Simulation summary

formula & space group & method & result \\
\hline
CsIn2MoF8 & P-1 & r2SCAN+U shifted to the HSE06 gap & refractive index n at 41° from [100] (λ = 589 nm) 1.57; refractive index for 589 nm light polarised at an angle of 51° to the b-axis 1.59; refractive index (589 nm, 28° from c) 1.71 \\
Na$_2$RuOsO$_6$ & P2$_1$/c & HSE06 & computed band-gap energy 0.87 eV \\
TaPtAl & F-43m & r2SCAN & G 88.2 GPa; elastic modulus 229 GPa; Poisson ratio 0.30; density 12.2 g/cm3; bulk modulus B 190 GPa; Ranganathan–Ostoja-Starzewski anisotropy index 0.26 \\
Zn$_2$Al$_7$ & P-31m & r2SCAN & shortest Zn–Al distance 2.79 Å; first-neighbor distance r(Al–Al) 2.80 Å \\
Nb$_3$CrMn$_2$ & P4/mmm & r2SCAN & resistivity × MFP, worst axis 12.6 ×10⁻¹⁶ Ω m²; spin polarization of the current -5 % \\
CeThN$_2$Te & I4mm & r2SCAN shifted to the HSE06 gap with spin–orbit coupling & computed onset–gap separation (E$_{onset}$ − E$_{gap}$) 0.15 eV; direct absorption edge (α = 10 μm⁻¹) 1.87 eV; optical absorption coefficient for vertical transitions at a wavelength of 589 nm 17 per μm; photovoltaic efficiency limit of a 0.5 μm film from direct optical transitions 28.2 % \\
Mn$_2$GaSe$_4$ & Fd-3m & r2SCAN & interband part of Im ε(ω) at a photon energy of 3 eV 8.4; interband part of Im ε(ω) at a photon energy of 5 eV 7.8 \\
Y$_2$Ir$_4$GaSn$_3$ & P-4m2 & r2SCAN & mean imaginary part of the interband dielectric function from 800 to 2500 nm 31 \\
SrCeEuNbO$_6$ & P-1 & r2SCAN+U & E$_{VBM}$ − E$_{VBM}$(opposite spin) 3.54 eV; spin splitting between the conduction band edges 0.02 eV \\
Nd$_2$Zn$_{17}$ & R-3m & r2SCAN & G 63.0 GPa; elastic modulus 154 GPa; Poisson ratio 0.22; density 7.71 g/cm3; bulk modulus B 92.0 GPa; Ranganathan–Ostoja-Starzewski anisotropy index 0.03 \\
TlCuAsO4 & C2/c & r2SCAN+U & formation enthalpy -1.23 eV atom⁻¹ \\
InCr$_5$Se$_8$ & Cm & r2SCAN shifted to the HSE06 gap & computed onset–gap separation (E$_{onset}$ − E$_{gap}$) 0.26 eV; direct absorption edge (α = 10 μm⁻¹) 1.39 eV; optical absorption coefficient for vertical transitions at a wavelength of 589 nm 30 per μm; photovoltaic efficiency limit of a 0.5 μm film from direct optical transitions 23.9 % \\
CuZnF$_6$ & P-31c & r2SCAN & orbital-resolved DOS at E$_F$ for Cu 3d (eV⁻¹ per Cu atom) 0.45; orbital-resolved DOS at E$_F$ for Zn 3d (eV⁻¹ per Zn atom) 0.23; orbital-resolved DOS at E$_F$ for F 2p (eV⁻¹ per F atom) 0.23 \\
ZnGeTeO$_6$ & P312 & r2SCAN & bulk-to-shear modulus ratio 2.30; longitudinal sound velocity v$_L$ 6.26 km s⁻¹; transverse elastic wave velocity v$_t$ 3.28 km s⁻¹; mean sound velocity v$_m$ 3.67 km s⁻¹; Debye temp. 495 K; theoretical minimum κ$_L$ 1.5 W/(m K) \\
Fe$_3$TiO$_6$ & P1 & r2SCAN+U & C$_{24}$ -3.9 GPa; C$_{25}$ -2.9 GPa; C$_{26}$ -6.8 GPa; C$_{34}$ -7.5 GPa; C$_{35}$ 10.1 GPa; C$_{36}$ 0.5 GPa \\
Sc2RuAu & P4/mmm & r2SCAN & CIELAB lightness L* 70; a* 6; CIE 1976 b* coordinate -2; C* value in CIELAB color space 6 \\
CsHg$_2$ & Imma & r2SCAN & G 4.2 GPa; elastic modulus 11.2 GPa; Poisson ratio 0.34; density 7.71 g/cm3; bulk modulus B 11.4 GPa; Ranganathan–Ostoja-Starzewski anisotropy index 1.6 \\
Ni2IrPdSi2 & P4mm & r2SCAN & computed fundamental gap including spin–orbit effects 0.00 eV \\
Al2Te2Se & Imm2 & r2SCAN+rVV10 & formation enthalpy -0.67 eV atom⁻¹ \\
PbVO$_2$(PO$_4$) & P2$_1$/c & r2SCAN & average Bader volume per Pb atom 21.5 Å3; average Bader volume per V atom 6.5 Å3; average Bader volume per P atom 2.8 Å3; average Bader volume per O atom 14.3 Å3 \\
La$_4$GaTeSe$_2$ & P2/m & r2SCAN+rVV10 & λ$_{dip}$ (reflectance) 410 nm; reflectance at the dip minimum 20 % \\
Na$_3$MoBr$_7$ & Cm & r2SCAN+U+rVV10 shifted to the HSE06 gap & zero-frequency electronic refractive index 1.94; high-frequency dielectric constant 3.75; RI at 589 nm 1.83; birefringence Δn at long wavelengths 0.208; Δn at 589 nm 0.384; direct absorption edge (α = 1 μm⁻¹) 1.46 eV \\
RaCoPoO$_6$ & C2 & HSE06 & computed minimum direct band gap 3.05 eV; computed fundamental gap including spin–orbit effects 3.03 eV \\
Sr$_2$Au$_6$Ga$_3$ & R-3c & r2SCAN & unscreened Drude plasma energy 3.42 eV; smallest eigenvalue of the unscreened plasma frequency tensor 3.12 eV; lowest plasmon energy ħω_pl 10.45 eV; localized surface plasmon resonance quality factor −ε$_1$/ε$_2$ at 633 nm 0.46; fraction of incident sunlight absorbed by an opaque specimen 35 %; fraction of daylight transmitted by a 10-nm-thick film 27 % \\